Formula & Case & Method & Remark & Result \\
\hline
cleavage of adsorbed SiH$_2$Br$_2$ into adsorbed SiHBr$_2$ and one H adatom on the Si-terminated (021) face of TiSi$_2$ in the C49 structure (lattice constants ordered a < c < b) & - & optB88-vdW//rev-vdW-DF2 & the same calculation in rev-vdW-DF2 missed its lab check; the path may rise further; only an estimate, as no saddle converged & transition-state energy relative to the adsorbed reactant 0.44 eV; transition-state energy relative to the gas-phase reactant -0.05 eV \\
α-cristobalite SiO$_2$(101) slab bearing 4.9 single silanols (≡Si-OH) per square nanometer of surface & band of the O-H stretch of weakly hydrogen-bonded OH bonded to Si (one mode per cell) at the reacting site after the step O-SiMe3* + Sn(NMe2)4 → O-Sn(NMe2)3* + SiMe3(NMe2) (earlier: SiMe3(NMe2) binds at O-H and loses NMe2 as HNMe2), 1.6 nm² cell & DFT (PBEsol) & not checked against measurements; the product may have lower forms & infrared band strength per cell for out-of-plane polarisation 3.0 km/mol \\
elementary step BH$_3$* → BH$_2$* + H* on F-covered Mo(321) with 10.8 preadsorbed F atoms per nm² & 1.11 nm² cell & optB88-vdW//rev-vdW-DF2 & the same calculation in rev-vdW-DF2 missed its lab check on clean surfaces' barriers; any barrier to entering the layer is left out & transition-state energy relative to the gas-phase reactant -1.16 eV \\
F-terminated amorphous HfO$_2$ (6.7 F nm⁻²) & W atom (bonded to 6 F, and to O of the surface) of intact adsorbed WF6, coverage 0.84 per nm² & r2SCAN ΔSCF on r2SCAN+rVV10 geometries & its lab check passed, but had no case like this; one small patch, and a learned potential made the glass; the surface is metastable, as it has a lower form; its calibration, in a metal, may not carry over; a bond of the surface opens; less sure, as electrons probably drifted into a level that the hole pulls down; functionals disagree widely; less sure for a transition metal in a compound & binding energy E$_b$ of the tungsten 4f7/2 level with respect to the vacuum level of the surface without adsorbates (calibrated to one measured line) 42.84 eV \\